DFT results

Q: What does transition-state theory on r2SCAN+rVV10 give for bis(ethylcyclopentadienyl)ruthenium adsorbed on a full inhibitor layer of benzotriazole (bound by benzotriazole + OH* → C6H4N3* + H2O; 2.1 per nm²) on non-crystalline SiO2 with 4.1 surface OH groups per square nanometer (surface cell area 1.45 nm²) (remark: not checked against measurements; one patch of a glass that a learned potential made; the slab has a lower form; with estimated vibrations)?
A: The Arrhenius activation energy Ea,des for desorption of the intact molecule, T = 250 °C is 0.93 eV, the log10 of the pre-exponential for desorption of the adsorbed molecule without reaction, in s⁻¹, at 250 °C is 18.2, the log10 k_des (k_des in s⁻¹) for desorption of the intact molecule at 150 °C is 7.1, the log10 k_des (k_des in s⁻¹) for desorption of the intact molecule at 250 °C is 9.3 and the log10 k_des (k_des in s⁻¹) for desorption of the intact molecule at 350 °C is 10.7.